NdZnSbO (space group P4/nmm, tetragonal) was studied in HSEsol, where its formation energy equals -1.82 eV/atom.

BaCuSeF (space group P4/nmm) was studied in DFT-r2SCAN, where its formation energy equals -2.26 eV/atom.

Nb2Cr3Si (space group P6_3/mmc, hexagonal) was studied in DFT-r2SCAN, where its formation energy equals -0.23 eV/atom.

Gd2FeN3 (space group Immm) was studied in DFT-r2SCAN, where its formation energy equals -1.30 eV/atom.

BeAl2C2 (space group Ibca) was studied in HSEsol, where its formation energy equals -0.15 eV/atom.

Within r²SCAN+rVV10, Y2Ni2Si2I (space group I4/mmm) is found to have a formation energy of -0.84 eV/atom.

Within DFT-r2SCAN, KNaTl2V2O7 (space group P3, trigonal) is found to have a formation energy of -2.17 eV/atom.

TlTaO3 (space group P4mm, tetragonal) was studied in r²SCAN+rVV10, where its formation energy equals -2.44 eV/atom.

Within DFT-r2SCAN, TmRh2Ge2 (space group I4/mmm) is found to have a formation energy of -0.93 eV/atom.

Mg2Ti3Pd17Au6 (space group P-1, triclinic) was studied in DFT-r2SCAN, where its formation energy equals -0.46 eV/atom.

Within DFT-r2SCAN, CuAg3Zn2 (space group C2/m, monoclinic) is found to have a formation energy of 0.00 eV/atom.

Within r²SCANh, Ag15InGaP15N32 (space group I-4, tetragonal) is found to have a formation energy of -0.18 eV/atom.